DFT results

## ZrCa₆Se₂S₆ in Fm3̄m
PET-OMat-S (machine-learned potential) results
arithmetic mean of the Voigt and Reuss shear moduli: 31.80 GPa
Hill-averaged Young's modulus: 78.05 GPa
elastic tensor component C11: 102.5 GPa
elastic tensor component C12: 20.25 GPa
elastic tensor component C44: 26.74 GPa
Hill-averaged Poisson ratio: 0.227

## PdTlKClBr₃ in Pm
MACE-MPA-0 (machine-learned potential) results
arithmetic mean of the Voigt and Reuss shear moduli: 4.84 GPa
Hill-averaged Young's modulus: 12.33 GPa
highest Γ-point phonon frequency of the simulation cell: 285.5 1/cm
E_mix (ref. Tl₂PdClBr₃ and K₂PdClBr₃, both Amm2): -0.564 meV per atom
Hill-averaged Poisson ratio: 0.273
isotropic aggregate V_P: 1.956 km s⁻¹

## Rh₃P₃I₅Br in P31m
PET-MAD-S 1.6+D3(BJ) (machine-learned potential) results
arithmetic mean of the Voigt and Reuss shear moduli: 17.78 GPa
Hill-averaged Young's modulus: 46.46 GPa
elastic tensor component C11: 99.28 GPa
elastic tensor component C12: 36.58 GPa
elastic tensor component C13: 15.40 GPa
elastic tensor component C33: 52.39 GPa

## strontium aluminum niobate (Sr₂AlNbO₆) in I4/m
DFT (PBEsol) results
arithmetic mean of the Voigt and Reuss shear moduli: 91.08 GPa
Hill-averaged Young's modulus: 233.5 GPa
elastic tensor component C11: 322.3 GPa
elastic tensor component C12: 83.50 GPa
elastic tensor component C13: 121.2 GPa